{"compound": "YPd", "space_group": "#63", "system": "+2.4% axial strain in the [010] direction", "method": "HSE03", "lowest zone-centre optic mode frequency (negative when imaginary) [cm^-1]": 89.08}
{"compound": "Cu2Al2SO3", "space_group": "#8", "method": "r2SCAN", "lowest zone-centre optic mode frequency (negative when imaginary) [cm^-1]": 83.82}
{"compound": "Ti2Ru3Al", "space_group": "P4/mmm", "system": "+3.6% biaxial strain in the (001) plane", "method": "SevenNet-l3i5 (machine-learned potential)", "lowest zone-centre optic mode frequency (negative when imaginary) [cm^-1]": 94.11}
{"compound": "titanium digermanide", "space_group": "#139", "method": "LDA", "lowest zone-centre optic mode frequency (negative when imaginary) [cm^-1]": 138.8}